DFT-r2SCAN predicts that nickel monoaluminide [Pm-3m, no. 221] (uniaxial tension along [100] superimposed on a constant hydrostatic pressure of 8 GPa, other stress components relaxed, stress and strain relative to the hydrostatic state) has an interatomic distance for the most elongated Ni–Ni neighbor pair under 0% tensile strain of 2.821 Å, an interatomic distance for the most elongated Ni–Ni neighbor pair under 1% tensile strain of 2.850 Å, an interatomic distance for the most elongated Ni–Ni neighbor pair under 2.5% tensile strain of 2.892 Å, an interatomic distance for the most elongated Ni–Ni neighbor pair under 5% tensile strain of 2.963 Å, an interatomic distance for the most elongated Ni–Ni neighbor pair under 7.5% tensile strain of 3.033 Å and an interatomic distance for the most elongated Ni–Ni neighbor pair under 10% tensile strain of 3.104 Å.